Calculated properties

According to harmonic transition-state theory on optB88-vdW//rev-vdW-DF2, the SiO* → O* + Si* step on silicon-terminated Mo3Si(110) (remark: the same calculation in rev-vdW-DF2 missed its lab check on barriers) has a log10 of the forward rate constant in s⁻¹ (200 °C) of 4.9, a log10 of the forward rate constant in s⁻¹ (300 °C) of 6.3, a log10 of the forward rate constant in s⁻¹ (400 °C) of 7.2, a log10 of the backward rate constant in s⁻¹ (300 °C, per site at unit coverages) of 7.6 and a log10 of the reaction probability per collision from the gas (300 °C) of 0.0.